Calculated properties

| Compound | Symmetry | Theory | Remark | Result |
|---|---|---|---|---|
| Nb6WAl | Cmmm | BLYP | - | density of electronic states g(E) within roughly 0.2 eV on either side of the Fermi level 0.784 states/eV per atom |
| AuV4SiC2 | P-6m2, no. 187 | PET-MAD-S 1.6 (machine-learned potential) | without LO-TO splitting | top zone-centre optical mode 681 cm⁻¹ |